## Cr2AsP3 (space group Pm)
r2SCAN+rVV10 results
magnetization M: 0.00 Bohr magnetons per atom

## TiMnPd2Sb2 (space group I-42d)
PBE results
formation energy per atom: -0.42 eV atom⁻¹

## CuFeO(PO4) (space group C2/c)
r2SCANh results
magnetization M: 0.00 Bohr magnetons per atom

## Rb2LiCeF6 (space group Fm-3m)
r2SCAN+U results
remark: the magnetic order is undecided
maximum local magnetic moment: 0.93 μB
volume magnetization μ0M: 0.07 T
ferromagnetic stabilization energy relative to the lowest competing magnetic order: 0.0 meV per magnetic atom

## α-GeTe (space group R3m)
r2SCAN results
magnetization M: 0.00 Bohr magnetons per atom

## Cu3MoO6 (space group R-3)
a learned potential, on a structure that the potential relaxed and DFT didn't results
volume of the MLFF-optimized structure without DFT optimization: 10.87 Å³/atom
MLFF formation energy E_form of the MLFF-optimised structure without DFT re-optimisation: -1.014 eV atom⁻¹
machine-learned force field energy above the hull of competing phases (MLFF-optimised geometry, not optimised by DFT): 249 meV/atom

## TlCoF3 (space group P4/mmm)
r2SCAN+rVV10 results
formation energy per atom: -2.13 eV atom⁻¹

## RbTlO2 (space group R-3m)
AFQMC on cohesion (with the RPA's size correction) results
AFQMC cohesive energy: 3.33 eV atom⁻¹
ratio of the correlation contribution to the total cohesive energy: 63 %